| formula | case | theory | remark | Bader charge of N (ground state) [e] | Bader charge of N (with the core hole, counting its charge) [e] | adsorbate's gain of Bader electrons with the core hole (which overstates the charge transfer) |
|---|---|---|---|---|---|---|
| clean Ge(100)-p(2×2) with buckled dimers | N atom (in C8H24N4Ta; bonded to 2 C and Ta; N-C 1.45 to 1.46 Å, N-Ta 2.04 Å) of the adsorbed product of the step Ta(NMe2)5 → Ta(NMe2)4* + NMe2*, coverage 0.78 per nm² | r2SCAN on r2SCAN+rVV10 geometries | the product may have lower forms | -1.23 | -1.19 | 0.40 |